* RbCu2VTe4 [Ama2]: r2SCAN+rVV10 E_form -0.5 eV per atom
* ordered MoGa0.75Al4.25 [R32]: DFT-r2SCAN mean atomic volume 15 A^3/atom
* Ba4Pt2Si [I-42d]: a learned potential, on a structure that the potential relaxed and DFT didn't volume of the MLFF-optimized structure without DFT optimization 32.42 A^3/atom, formation energy from a machine-learning potential on its own relaxed structure without DFT relaxation -0.521 eV per atom, energy relative to competing phases from a machine-learning potential, on a geometry optimized with the potential but not with DFT 147 meV atom⁻¹
* BaZr2CoNiBiSb2 [P3m1], temperature: 300: DFT-r2SCAN lattice thermal conductivity along [001] at 300 K obtained by solving the BTE with r2SCAN force constants 3.50 W m-1 K-1
* Mo3Al2Ge4 [C222]: DFT-r2SCAN total magnetic moment per atom 0.0 Bohr magnetons per atom
* CdAsP [Pna21], temperature: 300, bands: hse06, carriers: holes, doping: 19: AMSET without the carriers' screening of phonons (r2SCAN's bands fitted to HSE06's, with spin-orbit coupling) p-type carrier mobility at 300 K computed with AMSET 133 cm2/V·s, μh (AMSET, 300 K, second-best axis) 140 cm2/V·s, Fröhlich scattering fraction for holes in the impurity-free crystal at 300 K 93 %, polar optical phonon scattering rate of holes in the pure crystal at 300 K 26.1 per ps, hole mobility at p = 10¹⁹ cm⁻³ and 300 K (AMSET) 87 cm2/V·s, hole conductivity σp from AMSET (10¹⁹ holes/cm³, 300 K) 139 S/cm
* MgCd3Se4 [P-43m]: r2SCAN+rVV10 shear modulus 15 GPa, elastic modulus (E) 41 GPa
* Ge2ON2 [Cmc21], (010) surface plane: DFT-r2SCAN (remark: may be polar) surface energy γ 1.8 J m⁻²
* V3B4 [Immm]: DFT-r2SCAN shear modulus 249 GPa, elastic modulus (E) 583 GPa
* W2SiSe2S4 [P-3m1]: optB86b-vdW total magnetic moment per atom 0.0 Bohr magnetons per atom
* AcZrNbO6 [P21/c]: PBE0 computed band-gap energy 6.3 eV
* In8GeO8 [Fm-3m], (331) surface plane: DFT-PBEsol surface energy γ 0.5 J m⁻²